Task: estimate the GGA-PBEsol result for Mg diffusion along the Σ3 (112)[1-10] symmetric tilt grain boundary in fcc Al (remark: the same calculation in r2SCAN missed its lab check; may depend on the cell's width).
Answer: activation energy for migration of the Mg interstitial or interstitialcy along [1-10] 0.72 eV